Calculated properties

O3 adsorbed at the a-HfO2 surface with an F density of 6.7 per nm², intact molecule, surface coverage 0.84 nm^-2 by r2SCAN+rVV10 (remark: the gap nearly closes, so it's sensitive to the cell and method; one small patch, and a learned potential made the glass; the surface is metastable, as it has a lower form) -> shortest O_ads–Hf_surf bond distance 2.34 Å, largest change in d(O–O) from the free to the adsorbed molecule 0.061 Å